Q: What does DD-PBE0 on HSE06 geometries give for a Mn<sub>Hf</sub> center in zircon-type HfSiO<sub>4</sub> (charge +1, spin 2, about Cs symmetry, nucleus: Si with 4 O at 1.59 to 1.64 Å, 2.64 Å from the atom with the most spin) (remark: the ground state is unsure; the isotropic part lacks core polarization)?
A: The isotropic ²⁹Si hyperfine coupling a is -4.37 MHz and the axial ²⁹Si hyperfine coupling b (A∥ = a + 2b) is -0.83 MHz.

Q: What does PBEsol on HSE06 geometries give for vanadium at the Si position in beta-Si<sub>3</sub>N<sub>4</sub> (P6<sub>3</sub>/m) (charge -2, spin 3/2, about Cs symmetry, nucleus: Si with 4 N at 1.63 to 1.76 Å, 2.95 Å from the atom with the most spin, mean of 2 alike) (remark: the isotropic part lacks core polarization)?
A: The isotropic ²⁹Si hyperfine coupling a is -11.9 MHz and the axial ²⁹Si hyperfine coupling b (A∥ = a + 2b) is 0.78 MHz.

Q: What does r2SCAN on HSE06 geometries give for a nearest-neighbor Li<sub>i</sub>–Zn<sub>Si</sub> pair in Si (charge 0, spin 1/2, about C1 symmetry, nucleus: Si with 4 Si at 2.36 to 2.37 Å, 3.82 Å from the atom with the most spin) (remark: probably depends on the cell's size; the isotropic part lacks core polarization)?
A: The isotropic ²⁹Si hyperfine coupling a is -12.3 MHz and the axial ²⁹Si hyperfine coupling b (A∥ = a + 2b) is -4.24 MHz.

Q: What does DD-PBE0 on HSE06 geometries give for F on C's site next to Sc on Si's site in 4H-SiC (P63mc) (4H polytype, charge +1, spin 1/2, on the hexagonal site of C and the quasi-cubic site of Si, about Cs symmetry, nucleus: Si with 4 C at 1.87 to 1.90 Å, 2.92 Å from the atom with the most spin, mean of 2 alike) (remark: the isotropic part lacks core polarization)?
A: The isotropic ²⁹Si hyperfine coupling a is -28.8 MHz and the axial ²⁹Si hyperfine coupling b (A∥ = a + 2b) is -2.11 MHz.

Task: estimate the PBEsol on HSE06 geometries result for an Ag<sub>Si</sub> center in zinc-blende Si<sub>0.5</sub>Ge<sub>0.5</sub> (an ordered alloy, charge 0, spin 1/2, about Cs symmetry, nucleus: Si with 4 Ge at 2.40 to 2.42 Å, 2.4 Å from the atom with the most spin, mean of 2 alike) (remark: not the lowest state that a search found; not HSE06's ground state; may be spin-contaminated; sensitive to the k-mesh; rough, as it's sensitive to the k-mesh; the isotropic part lacks core polarization).
Answer: isotropic ²⁹Si hyperfine coupling a 5.52 MHz and axial ²⁹Si hyperfine coupling b (A∥ = a + 2b) 1.20 MHz